Computed values

(100) Ga₅As₄Sb surface (Imm2), 8.1 Å thick film by PBE0@PBE -> E_vac − E_VBM 5.5 eV
TiNbGe₂ (Cmmm) by revTPSS -> density of electronic states g(E) within roughly 0.4 eV on either side of the Fermi level 0.569 states/eV per atom
(10-10) CsCdBr₃ surface (P6₃/mmc), 13.2 Å thick film by LDA -> E_vac − E_VBM 6.0 eV
(10-10) Al₂GaB₃N₃P₃ surface (P31m), 14.3 Å thick film by PW91 -> electron affinity 3.6 eV
HfTiS₄ (Cmmm), Zr_Hf defect, site fraction 1/4 by PET-OMat-S (machine-learned potential) -> ΔE_sub 0.1 eV
(100) HfZrTi₄N₆ surface (C2/m), 13.8 Å thick film by GGA-PBEsol -> mean NN distance 2.093 Å, separation of the film's two opposite outermost atomic planes 12.19 Å, closest atom–atom distance 2.002 Å
(010) WMoGeSi₃ surface (Amm2), 4.6 Å thick film by r²SCAN -> mean NN distance 2.523 Å, separation of the film's two opposite outermost atomic planes 3.024 Å, closest atom–atom distance 2.468 Å
In2Al3AsSb4 (R3m), (11-20) surface, 4.4 Å film by GGA-PBE -> E_vac − E_VBM 5.1 eV